Calculated properties

| Crystal | Space group | Functional | Remark | E<sub>form</sub> [eV per atom] |
|---|---|---|---|---|
| trigonal Cu<sub>4</sub>Zn<sub>3</sub>Al<sub>2</sub> | #164 | SOGGA | doubtful: it includes the strain energy of another functional's geometry | -0.1 |
| monoclinic In<sub>6</sub>TeSeF<sub>14</sub> | #8 | r2SCAN+D3(BJ) | doubtful: it includes the strain energy of another functional's geometry | -2.3 |